Within ωB97M-V//ωB97X-D3(BJ), the gas-phase dissociative ionization e⁻ + Se(OiPr)2 → Se(OiPr)⁺ + OiPr + 2 e⁻ (remark: not checked against measurements) is found to have a minimum energy thermochemically required for the reaction at 0 K of 10.84 eV.
A Ga atom (bonded to 4 O; 2.70 Å from the defect) at interstitial H (charge +1; as a hydroxyl; nearest metals Ga at 2.3 Å, Ga at 2.4 Å, Ga at 2.7 Å, Ga at 2.9 Å and Ga at 3.0 Å) in amorphous GaZnO_x (Ga/Zn = 5/1) was studied in LAK on r2SCAN geometries (remark: such values missed their lab check; a learned potential made the glass; the sign means little, as η is near 1), where its gallium-71 quadrupolar coupling C_Q equals 12.4 MHz.
Within PBEsol on HSE06 geometries, a Ba(Hf)-Ta(Hf) pair in monoclinic HfO2 (charge -2, spin 1/2, about C1 symmetry, nucleus: O with 3 Hf at 2.02 to 2.40 Å, 1 O at 2.32 Å and 1 Ta at 2.35 Å, 2.35 Å from the atom with the most spin) is found to have an isotropic ¹⁷O HFCC of 0.45 MHz, an A_dip(¹⁷O) (A∥ = A_iso + 2A_dip) of -2.92 MHz, a ¹⁷O quadrupolar coupling constant CQ of 1.68 MHz and a local spin population from Voronoi analysis of 0.035 electrons.
dissociation of adsorbed HCN into CH* and N* on Al-terminated Ni2Al3(10-11) was studied in rev-vdW-DF2 (remark: this method missed its lab check), where its activation barrier relative to the adsorbed reactant equals 1.39 eV and its ETS − E(gas-phase reactant) equals -1.08 eV.
Within RPBE on r2SCAN geometries, one impact of a neutral 50 eV Ar atom on Si(100)-(2×1):F with one F per dimer Si atom (incident at 75° from the normal, on a line that passes 1.24 Å from F 1.5 Å above the top and 0.74 Å from F 1.5 Å above the top, slab at 0 K) (remark: not checked against measurements; one trajectory, not a mean) is found to have a total-energy difference, final state (relaxed slab, departed species at rest) minus initial state (undisturbed slab, free projectile) of 1.25 eV.
Within PBEsol ΔSCF on r2SCAN+rVV10 geometries, a surface Zr atom (bonded to 6 O, and to Se of the adsorbate; 1.7 Å below the adsorbate-free surface's top heavy atom) beside reacted H2Se (split into HSe (on Zr) and H (on O)) on hydroxylated monoclinic ZrO2(-111), with 4.5 bridging OH per nm² (coverage 0.75 per nm²) (remark: its lab check passed, but had no case like this; its calibration, in a metal, may not carry over; other products may be lower; less sure for a transition metal in a compound) is found to have an EB(Zr 3d5/2) (adsorbate-free surface E_vac = 0, calibrated to one experimental line) of 185.67 eV.
Within r2SCAN meta-GGA, F migration by the interstitial mechanism in Nb4N3 in I4/mmm (at rest F takes a site of N and pushes that atom out, at the highest saddle for diffusion in three dimensions, F next to 4 Nb and 3 N, host N displaced off the lattice sites) is found to have a nearest F–Nb separation of 2.03 angstrom, a nearest F–N separation of 2.21 angstrom, an off-centre distance of fluorine from the closest ideal nitrogen site (vacated) of 1.25 angstrom and a site-to-site distance d for the F jump of 2.27 angstrom.
The reaction Ge-O + NH3 → Ge-NH2 + H-O of one molecule with one Ge-O bond in GeO2 glass (representative 1.76 Å Ge–O bond, attacked Ge with Ge–O distances 1.74, 1.75, 1.76, 1.77 Å, leaving O bonded to 2 Ge at 126° to the bond) was studied in r2SCAN+rVV10 (remark: a learned potential made the glass; other bonds change too; the attacked bond doesn't fully break), where its ZPE correction to the reaction energy (from the gas-phase molecule and pristine glass) equals 0.14 eV.
Within transition-state theory on r2SCAN+rVV10 with RPBE's prefactor, a lone Pt adatom at a step of Ni(100) whose edge runs along a close-packed row (remark: this method missed its lab check on barriers; the prefactor is assumed, and may be tenfold off) is found to have an interlayer mass-transport rate per path, exchange mechanism, downward, at 25 °C of 0.0028 s⁻¹, an interlayer mass-transport rate per path, exchange mechanism, downward, at 100 °C of 2.8 s⁻¹, an interlayer mass-transport rate per path, exchange mechanism, downward, at 250 °C of 7200 s⁻¹ and an interlayer mass-transport rate per path, exchange mechanism, downward, at 400 °C of 560000 s⁻¹.
CH3CHOH adsorbed on CH2CHCH2-precovered Ru(0001) with 2.9 CH2CHCH2 per nm² (slab area 1.02 × 10⁻¹⁴ cm² per cell) was studied in optB88-vdW//rev-vdW-DF2 (remark: the same calculation in rev-vdW-DF2 missed its lab check on clean surfaces), where its energy of formation from CH4(g), H2O(g) and H2(g) equals 1.42 eV and its ΔE_ads relative to the clean surface (positive = weaker adsorption) equals 0.17 eV.
the SiI_ads → I_ads + Si_ads step on the Si-terminated Mo5Si3(110) surface was studied in optB88-vdW//rev-vdW-DF2 (remark: the same calculation in rev-vdW-DF2 missed its lab check; an earlier saddle may be higher), where its activation barrier relative to the adsorbed reactant equals 0.08 eV.
Within TASK on r2SCAN geometries, AlAs (F-43m) with Zn on 3.12% of the Al sites (6.8×10²⁰ cm⁻³) (periodic array of neutral dopants, at the undoped r2SCAN lattice, no spin-orbit coupling) (remark: not checked against measurements) is found to have a rigid-band EV − EF of the undoped host at the same hole density of 0.145 eV and a g(EF) of the undoped host in the rigid-band model at equal hole concentration of 6.9e+21 per eV per cm³.